formula & theory & remark & result \\
\hline
CuInSe$_2$(110) (I$\bar{4}$2d)/CuGaTe$_2$(110) (I$\bar{4}$2d) & r2SCAN+rVV10 & this method missed its lab check & conduction offset (film less substrate) -0.91 eV \\
Co$_2$FeAl(110) (Fm$\bar{3}$m) covered by NbIr$_3$(110) (Pm$\bar{3}$m) & r2SCAN+rVV10 & - & work of separation 5.25 J/m²; shortest distance across 2.48 Å; contact potential -0.27 eV \\
LaPt5 on GaAs(110) & r2SCAN with HSE06 band edges & this method failed its lab check & electron barrier 0.68 eV; hole barrier 0.54 eV \\
InAs(100) (F$\bar{4}$3m)/AlInAs$_2$(001) (P$\bar{4}$m2) [zincblende (100)], fit 4 & r2SCAN+rVV10 & not checked against measurements & valence offset (film less substrate) 0.15 eV; conduction offset (film less substrate) -0.95 eV \\